First-principles data

Compound  Space group  Method  Drude plasma energy ħΩ_p [eV]  RMS Fermi velocity [×10⁵ m/s]  Electrical resistivity times electron MFP [×10⁻¹⁶ Ω m²]  min. plasma freq. [eV]  max. plasma freq. [eV]  ρλ along the most favorable axis [×10⁻¹⁶ Ω m²]
YSc5Cu6  Immm  DFT-r2SCAN  4.51  4.75  11.9  4.42  4.57  11.4
Cr<sub>2</sub>SiB<sub>2</sub>  Cmmm  DFT-r2SCAN  3.06  3.30  18.7  2.35  3.96  11.8
Ca<sub>2</sub>AgAu<sub>4</sub>Ge<sub>3</sub>  P-4m2  DFT-r2SCAN  4.87  7.28  15.6  4.29  5.14  13.7
BaRhAl<sub>2</sub>  Cmcm  DFT-r2SCAN  3.64  4.96  20.7  2.31  4.31  16.5